CsMo3S3(0001) surface (space group P63/m, no. 176), thickness t = 8.8 Å
functional: r²SCAN
E_surf: 0.92 J/m2

SrThCl6(10-10) surface (space group R-3, no. 148), thickness t = 7.8 Å
functional: GGA-PBEsol
E_surf: 0.09 J/m2

IrPd8(001) surface (space group I4/mmm, no. 139), thickness t = 5.8 Å
functional: GGA-PBEsol
E_surf: 2.02 J/m2

Li2HgSiSe4(100) surface (space group I-42m, no. 121), thickness t = 11.4 Å
functional: r²SCAN
E_surf: 0.44 J/m2

VPd5Au2(100) surface (space group I4/mmm, no. 139), thickness t = 7.9 Å
functional: r²SCAN
remark: doubtful: it includes the strain energy of another functional's geometry
E_surf: 1.53 J/m2

Ag3Al(11-20) surface (space group R-3m, no. 166), thickness t = 4.3 Å
functional: PET-OMAD-S (machine-learned potential)
E_surf: 1.23 J/m2

NiCu4Al5(110) surface (space group P4/mmm, no. 123), thickness t = 8.3 Å
functional: HSE06
remark: doubtful: it includes the strain energy of another functional's geometry
E_surf: 0.95 J/m2

SiN2(110) surface (space group Pa-3, no. 205), thickness t = 9.4 Å
functional: r²SCAN
E_surf: 4.70 J/m2

Y2BiTe(11-20) surface (space group R-3m, no. 166), thickness t = 10.9 Å
functional: AM05
remark: doubtful: it includes the strain energy of another functional's geometry
E_surf: 0.88 J/m2

SrScSn (space group P4/nmm), (100) surface, 7.2 Å film
functional: GGA-PBEsol
E_surf: 0.93 J/m2

ThCd2(10-11) surface (space group P6/mmm, no. 191), thickness t = 15.9 Å
functional: r2SCAN+SOC
E_surf: 0.96 J/m2

TiFeCoGa(110) surface (space group F-43m, no. 216), thickness t = 8.1 Å
functional: MACE-MPA-0 (machine-learned potential)
E_surf: 2.15 J/m2